DFT results

Crystal & Symmetry & System & Theory & Remark & Result \\
\hline
Ca1 Se6 Sn4 & #35 & - & PET-OMat-S (machine-learned potential) & without LO-TO splitting & highest zone-center phonon frequency 189 cm⁻¹ \\
Ge4 V1 W1 & #12 & (110)-oriented surface, 6.1 Å film & LDA & - & work function 4.91 eV \\
CuPt-ordered In2PAs & R3m & (11-20) surface, 4.2 Å film & r2SCAN & - & surface energy 0.52 J/m² \\
Co2 P2 Y1 & #129 & (100)-oriented surface, 7.7 Å film & r2SCAN & - & surface energy 1.54 J/m² \\
Au3 Cu1 & #221 & - & vdW-DF3-opt1 & - & density of states within about 0.4 eV of the Fermi level 0.292 states/eV per atom \\
wolframite indium orthotantalate & - & Re-on-Ta substitution (ReTa), 1 in 4 & RS-DDH & doubtful & computed widest gap near the Fermi level 2.455 eV \\
Ag8 La1 Te6 & #148 & - & MACE-MPA-0 (machine-learned potential) & - & elastic constant C11 14.57 GPa; elastic constant C12 13.12 GPa; elastic constant C13 4.10 GPa; elastic constant C33 38.30 GPa; elastic constant C44 4.28 GPa \\
Au2 Cs3 I1 & #15 & - & r2SCAN & - & formation energy -0.83 eV per atom \\
Ga1 Hf4 N2 Zn1 & #187 & neutral Zn vacancy (VZn), 32-atom cell, from the pure elements & PBEsol & - & formation energy 2.43 eV \\
Sc4Pt2CuZn & R-3m & (11-20) surface, 9.2 Å film & MACE-MPA-0 (machine-learned potential) & - & surface energy 1.06 J/m² \\
MoN (molybdenum mononitride) & #156 & Cr-on-Mo substitution (CrMo), 1 in 18 & r2SCAN & - & substitution energy -0.58 eV \\
6H-BaFeO3 & #194 & K-on-Ba substitution (KBa) (site 2 of 2), 1 in 6 & r2SCAN+rVV10 & - & density of states within about 0.4 eV of the Fermi level 0.172 states/eV per atom; spin polarisation near the Fermi level -89.76 %; net spin moment of the cell 21 μB; largest spin moment on one atom 3.787 μB \\
Co2NiCu & I-4m2 & (100) surface, 7.0 Å film & r2SCAN & - & net magnetic moment 1.11 μB per atom \\
O6 Pd3 Zn1 & #65 & Cu-on-Zn substitution (CuZn), 1 in 4 & r2SCANh & - & computed widest gap near the Fermi level 0.774 eV; computed gap between filled and empty levels 0.774 eV; net spin moment of the cell 1 μB; largest spin moment on one atom 0.723 μB \\
Fe3 P1 W2 & #194 & - & SevenNet-0 (machine-learned potential) & - & elastic constant C44 49.08 GPa; Poisson's ratio (Hill average) 0.355; longitudinal speed of sound in a polycrystal 4.929 km/s; transverse speed of sound in a polycrystal 2.338 km/s; elastic Debye temperature 341.2 K \\
MoP2 (molybdenum diphosphide) & #36 & - & v2-sregTM & - & density of states within about 0.4 eV of the Fermi level 0.182 states/eV per atom \\
Cd2 S4 Se1 Zn3 & #119 & - & PBEsol & without LO-TO splitting & highest zone-center phonon frequency 314 cm⁻¹ \\
Al3 As3 In1 Sb1 & #8 & (010)-oriented surface, 4.2 Å film & PBEsol & - & computed smallest direct gap 1.868 eV \\
Ga2 Ni2 Sr1 & - & (001)-oriented film, about 9 Å thick (on the ordered crystal's own axes), with Pt for the outermost Ni & PBEsol & - & work function 3.98 eV \\
Cr1 Ru2 & #12 & (001)-oriented surface, 18.1 Å film & BEEF-vdW & doubtful: it includes the strain energy of another functional's geometry & surface energy 2.99 J/m² \\
Mo3 V1 & - & (010)-oriented film, about 9 Å thick ({110} on the underlying cubic axes), with Ta for the outermost V & r2SCAN & - & work function 4.75 eV \\
Au1 Ba1 Mg2 & #160 & - & PBEsol & - & elastic constant C13 19.05 GPa; elastic constant C33 34.21 GPa; elastic constant C44 10.52 GPa; Poisson's ratio (Hill average) 0.318; longitudinal speed of sound in a polycrystal 3.007 km/s; transverse speed of sound in a polycrystal 1.554 km/s \\
As5 Ba3 Hf3 P1 & #8 & - & MS0 & doubtful: it includes the strain energy of another functional's geometry & energy of mixing from BaHfAs2 and BaHfP2 in the R-3m structure 1.256 meV/atom \\
Cd2 Mg1 S1 Te2 & #44 & (010)-oriented surface, 19.9 Å film & r2SCAN+D4+SOC & - & ionization potential 5.68 eV \\